formula  system  theory  remark  Arrhenius activation energy of molecular desorption (250 °C) [eV]  log10 of the rate constant of molecular desorption in s⁻¹ (150 °C)  log10 of the rate constant of molecular desorption in s⁻¹ (250 °C)  log10 of the rate constant of molecular desorption in s⁻¹ (350 °C)
a-SiO<sub>2</sub> with a surface OH coverage of 4.1 per nm²  HfCl4 adsorbed on a full inhibitor layer of 2,2,6,6-tetramethyl-3,5-heptanedione (enol) (bound by Hthd + OH* → C11H19O2* + H2O; 1.4 per nm²), 1.45 nm² cell  transition-state theory on ωB97M-V//r2SCAN+rVV10  not checked against measurements; one patch of a glass that a learned potential made; the reference layer relaxed to a lower form; the slab has a lower form; with estimated vibrations  1.12  4.9  7.4  9.2